{"formula": "fluorinated monoclinic HfO2(-111), with 18.3 F per nm²", "case": "one impact of a neutral 25 eV Ar atom, incident along the normal, on a line that passes 1.14 Å from F 1.0 Å above the top and 1.30 Å from Hf 0.5 Å below the top, slab at 0 K", "xc": "r2SCAN molecular dynamics", "remark": "one trajectory, not a mean", "greatest recoil energy of any of the slab's F atoms [eV]": 5.59}